Formula	Space group	Case	Method	Remark	Result
t-Hf$_{0.5}$Zr$_{0.5}$O$_{2}$ (112) slab in vacuum (P42/nmc, 8 cation layers)	-	indexed on a 3.6 × 3.6 × 5.2 Å cell, Hf and Zr in alternate planes, with 3 H2O taken up on each face per 37 Å² cell	LDA on r2SCAN+rVV10 geometries	the same calculation in r2SCAN+rVV10 missed its lab check; it may have no barrier to the lower form; only metastable	surface energy (mean of both faces, relative to the crystal and free H2O at 0 K) -0.51 J/m²
a free-standing (-101) film of 8 cation layers cut from monoclinic (P21/c) ZrO2	-	at -3% biaxial strain, bare	HSE06 on r2SCAN+rVV10 geometries	not checked against measurements	surface energy (mean of both faces, relative to the equally strained crystal) 1.29 J/m²; energy with respect to strain-free monoclinic bulk (P21/c) 385.4 meV per cation; parent-crystal energy at the film's strain, referenced to the bulk monoclinic P21/c phase at zero strain 50.1 meV per cation; magnitude of the vacuum-level offset between the two faces 0.00 eV
unsupported slab model of β-Ga$_{2}$O$_{3}$(100) built from 6 cation layers of the C2/m crystal	-	indexed on a 12.2 × 3.0 × 5.8 Å cell, bare	one-shot HSE06 on r2SCAN+rVV10 orbitals and geometries	not checked against measurements	surface energy (mean of both faces) 0.54 J/m²; energy relative to the bulk β (C2/m) phase 98.9 meV per cation
freestanding (001)-oriented monoclinic HfO$_{2}$ (P21/c) thin film with a thickness of 8 cation layers	-	with 2 H2O taken up on each face per 26 Å² cell	LDA on r2SCAN+rVV10 geometries	the same calculation in r2SCAN+rVV10 missed its lab check	surface energy (mean of both faces, relative to the crystal and free H2O at 0 K) -0.40 J/m²; total-energy change on adsorption per H$_{2}$O added to the pristine slab (negative if stabilizing) -1.966 eV
free-standing brookite TiO$_{2}$(001) slab with 6 cation layers	-	indexed on a 9.2 × 5.4 × 5.1 Å cell, with 1 H2O taken up on each face per 50 Å² cell	one-shot HSE06 on r2SCAN+rVV10 orbitals and geometries	the same calculation in r2SCAN+rVV10 missed its lab check	surface energy (mean of both faces, relative to the crystal and free H2O at 0 K) 0.67 J/m²; total-energy change on adsorption per H$_{2}$O added to the pristine slab (negative if stabilizing) -0.862 eV
tetragonal niobium trialuminide	#139	(213) surface plane, outer planes as cut: Al/Al/Nb/Al at depths of 0.0/0.4/0.7/1.1 Å, axes: 3.8 × 3.8 × 8.6 Å	RPBE//rev-vdW-DF2	not checked against measurements	surface energy (at mid-range chemical potentials) 1.69 J/m²
a free-standing (11-20) film of 3 cation layers cut from wurtzite (P63mc) GaN	-	bare	r2SCAN+rVV10	not checked against measurements	surface energy (mean of both faces) 2.26 J/m²; formation energy E$_{f}$ with respect to bulk wurtzite (P63mc) 1345.8 meV per cation; magnitude of the vacuum-level offset between the two faces 0.00 eV
a free-standing (001) film of 7 cation layers cut from α-PbO2-type (Pbcn) SnO2	-	indexed on a 4.7 × 5.7 × 5.2 Å cell, bare	one-shot HSE06 on r2SCAN+rVV10 orbitals and geometries	not checked against measurements	surface energy (mean of both faces) 1.61 J/m²; energy above the bulk P42/mnm rutile phase 449.4 meV per cation; energy of the bulk counterpart above bulk rutile (P42/mnm) 59.5 meV per cation
unsupported monoclinic θ-Al$_{2}$O$_{3}$(001) film (C2/m, 3 cation layers)	-	indexed on a 11.8 × 2.9 × 5.6 Å cell, bare	LDA on r2SCAN+rVV10 geometries	not checked against measurements	surface energy (mean of both faces) 2.17 J/m²; energy relative to the bulk α (corundum, R-3c) phase 898.3 meV per cation; energy of the crystal that it was cut from relative to the bulk α (corundum, R-3c) phase 127.8 meV per cation; magnitude of the vacuum-level offset between the two faces 0.59 eV
a free-standing (100) film of 4 cation layers cut from rock salt (Fm-3m) ZnO	-	bare	LDA on r2SCAN+rVV10 geometries	not checked against measurements	surface energy (mean of both faces) 0.97 J/m²; formation energy E$_{f}$ with respect to bulk wurtzite (P63mc) 490.9 meV per cation; energy of the crystal that it was cut from relative to the bulk wurtzite (P63mc) phase 216.6 meV per cation; magnitude of the vacuum-level offset between the two faces 0.00 eV
tetragonal diplatinum silicide	#139	(110) surface plane, outer planes as cut: Pt2/Si/Pt2/Si at depths of 0.0/1.4/2.8/4.2 Å, axes: 4.0 × 4.0 × 6.0 Å	RPBE//rev-vdW-DF2	not checked against measurements	surface energy (at mid-range chemical potentials) 1.70 J/m²
orthorhombic Rh2 Si1	#62	(100) surface plane, outer planes as cut: Si/Si/Rh/Rh at depths of 0.0/0.3/0.7/1.4 Å, axes: 5.5 × 3.9 × 7.4 Å	r2SCAN+rVV10//rev-vdW-DF2	not checked against measurements	surface energy (at mid-range chemical potentials) 2.48 J/m²